Simulation summary

| Crystal | Case | Functional | Remark | Zn 2p BE shift vs. the same atom without the defect [eV] |
|---|---|---|---|---|
| a-Al<sub>2</sub>O<sub>3</sub>/a-InGaZnO<sub>4</sub> stack | Zn atom (bonded to 1 H at 1.63 Å and 3 O at 1.97 to 2.03 Å; bonded to the added H; 5.9 Å into the amorphous InGaZnO4 from the interface) at an O vacancy with added 2 H (charge +2; 6.8 Å into the amorphous InGaZnO4 from the interface) in a stack | r2SCAN ΔSCF on HSE06 geometries | atoms' shifts narrowly missed their lab check; one small model of the interface; includes a wider rearrangement of the stack; atoms move off their sites | 0.44 |